Calculated properties

According to PBEsol, Zr2AlN3 (space group C2/m) (on the lattice of Zr2VN3) has a nearest-neighbor distance averaged over all atoms of 2.112 Å and a mean bond length between the Al site and its 6 nearest neighbours of 2.154 Å.